formula	symmetry	case	theory	remark	E_form [eV]
HfZr2N3	P-6m2, No. 187	neutral zirconium on the hafnium site (Zr(Hf)), 48-atom simulation cell, with respect to the elemental phases	PET-OMAD-S (machine-learned potential)	-	-0.05
Y2I3	C2/m	neutral I vacancy (site 3 of 3), 30-atom cell, I-rich	HSE06+D3(BJ)	doubtful: it includes the strain energy of another functional's geometry	4.06
CsAuCdSe2	C2/m, No. 12	neutral cadmium on the gold site (Cd(Au)), 30-atom simulation cell, with respect to the elemental phases	r²SCAN+D4	doubtful: it includes the strain energy of another functional's geometry	0.81
YAgSSe	Cmm2, No. 35	neutral sulfur on the selenium site (S(Se)), 32-atom simulation cell, with respect to the elemental phases	TM	doubtful: it includes the strain energy of another functional's geometry	-0.26
PtNi5Al6	Cmmm, No. 65	neutral vacancy on the nickel sublattice (V(Ni)) (site 3 of 3), 36-atom simulation cell, with respect to the elemental phases	r2SCAN	-	0.88
VCr2AlB4	Pmmm, No. 47	neutral nitrogen interstitial (N(i)), 32-atom simulation cell, with respect to the elemental phases	BLYP	doubtful: it includes the strain energy of another functional's geometry	1.02
Sc4Ir3Ag	R-3m	neutral Sc vacancy (next to 3 Ag, 5 Ir and 6 Sc), 32-atom cell, from the pure elements	r²SCAN+SOC	doubtful: it includes the strain energy of another functional's geometry	3.30
Pb2CdSnSe4	P2/m, No. 10	neutral selenium on the cadmium site (Se(Cd)), 32-atom simulation cell, with respect to the elemental phases	r2SCAN	doubtful	2.21
CrRh8	I4/mmm, No. 139	neutral chromium on the rhodium site (Cr(Rh)) (next to 2 Cr and 10 Rh), Rh-rich case, periodic cell with 27 atoms	r2SCAN	doubtful: the cells may differ in a second way, such as a distortion that only some of them made, so their differences needn't come from the stated change	-0.78
La2PdZn	P21/m, No. 11	neutral vacancy on the zinc sublattice (V(Zn)), 32-atom simulation cell, with respect to the elemental phases	r²SCAN+rVV10	doubtful: it includes the strain energy of another functional's geometry	0.97
MgBi4O8	P-1, No. 2	neutral vacancy on the bismuth sublattice (V(Bi)) (site 1 of 3), 26-atom simulation cell, with respect to the elemental phases	r2SCAN	-	6.04
RuCo2PtAl4	Cmmm, No. 65	neutral vacancy on the cobalt sublattice (V(Co)), 32-atom simulation cell, with respect to the elemental phases	PBEsol	-	1.15
NaAg2SbBr6	R3, No. 146	neutral sodium on the silver site (Na(Ag)) (site 2 of 2), 30-atom simulation cell, with respect to the elemental phases	vdW-DF3-opt2	doubtful: it includes the strain energy of another functional's geometry	-2.62
Zn2TiO4 (zinc orthotitanate)	Imma, No. 74	neutral vacancy on the zinc sublattice (V(Zn)) (4-fold site), 28-atom simulation cell, with respect to the elemental phases	PET-OMat-S+D3(BJ) (machine-learned potential)	-	5.27
CaNb2Ir2	I4/mmm, No. 139	neutral vacancy on the niobium sublattice (V(Nb)), 25-atom simulation cell, with respect to the elemental phases	PET-MAD-S 1.6 (machine-learned potential)	-	2.02
Ca5Mg4Al	P4/mmm, No. 123	neutral calcium on the aluminum site (Ca(Al)), 40-atom simulation cell, with respect to the elemental phases	r2SCAN	-	0.66
YNi2Al3	P6/mmm, No. 191	neutral vacancy on the yttrium sublattice (V(Y)) (18-fold site), 36-atom simulation cell, with respect to the elemental phases	PBEsol	-	4.30
Zr2Ti3NbN6	Pm	neutral Zr-on-Ti antisite (site 1 of 3), 24-atom cell, from the pure elements	r2SCAN	-	0.11
Mg2Ni3As	R-3m, No. 166	neutral vacancy on the nickel sublattice (V(Ni)), 24-atom simulation cell, with respect to the elemental phases	r²SCAN-L	doubtful: it includes the strain energy of another functional's geometry	0.96
TaRh2	P63/mmc	neutral Ta vacancy, 36-atom cell, Rh-rich	HSE06	doubtful: it includes the strain energy of another functional's geometry	-1.22
Mg3ZrAu2	Pmc21, No. 26	neutral zirconium on the magnesium site (Zr(Mg)) (next to 5 Au, 4 Mg and 4 Zr), 24-atom simulation cell, with respect to the elemental phases	r2SCAN	doubtful: it includes the strain energy of another functional's geometry	0.48
InGa2AlAs4	I-42m, No. 121	neutral lithium interstitial (Li(i)), 32-atom simulation cell, with respect to the elemental phases	HSE06	doubtful: it includes the strain energy of another functional's geometry	0.51
Ti10Al3Sb3	P-62m	neutral Sb-on-Al antisite, 32-atom cell, from the pure elements	PET-OMAD-S (machine-learned potential)	-	-0.78
Sc2MnNi2	C2/m, No. 12	neutral vacancy on the manganese sublattice (V(Mn)), 30-atom simulation cell, with respect to the elemental phases	PBEsol	-	1.16
IrIn2	Fm-3m, No. 225	neutral native indium interstitial (In(i)), Ir-rich case, periodic cell with 24 atoms	optB88-vdW	doubtful: it includes the strain energy of another functional's geometry	1.83
CsMg2Cd2As3	Pmmm, No. 47	neutral native arsenic interstitial (As(i)), 32-atom simulation cell, with respect to the elemental phases	LDA	doubtful: it includes the strain energy of another functional's geometry	1.56
PbZrO3 (PZO)	P21/c, No. 14	neutral vacancy on the oxygen sublattice (V(O)) (next to 3 Zr), 40-atom simulation cell, with respect to the elemental phases	r²SCAN+rVV10	-	6.63
NaMg2AlS4	I-42m, No. 121	neutral magnesium on the sodium site (Mg(Na)), 64-atom simulation cell, with respect to the elemental phases	PBEsol	doubtful	1.61
Au4InP10	R3m, No. 160	neutral vacancy on the phosphorus sublattice (V(P)) (site 3 of 4), 30-atom simulation cell, with respect to the elemental phases	r2SCAN	-	1.32
Ti6CuAl	P-6m2, No. 187	neutral vacancy on the titanium sublattice (V(Ti)) (site 2 of 2), 24-atom simulation cell, with respect to the elemental phases	HSE06	doubtful: it includes the strain energy of another functional's geometry	1.79
InAl2N2As	Cm, No. 8	neutral nitrogen on the arsenic site (N(As)) (next to 3 Al and 1 In), 36-atom simulation cell, with respect to the elemental phases	r²SCAN+SOC	doubtful: it includes the strain energy of another functional's geometry	-2.09
NbW3Se5Te3	Cm, No. 8	neutral vacancy on the tellurium sublattice (V(Te)) (site 3 of 3), 24-atom simulation cell, with respect to the elemental phases	rev-vdW-DF2	doubtful: it includes the strain energy of another functional's geometry	2.25